Computed values

At the PW91 level, zinc germanium dinitride (ZnGeN₂) (Pmn2₁) shows an energy relative to the Pna21 ordering of 142.1 meV atom⁻¹.
According to LDA, zinc tin nitride (ZnSnN₂) (Cm) has an energy relative to the Pna21 ordering of 115.4 meV atom⁻¹.
According to PET-OMAD-S+D3(BJ) (machine-learned potential), LiGaS2 (Cm) has an energy relative to the Pna21 ordering of 120.8 meV atom⁻¹.
According to LDA, CsAlSiO₄ (C2) has an energy relative to the Pna21 ordering of 15.62 meV atom⁻¹.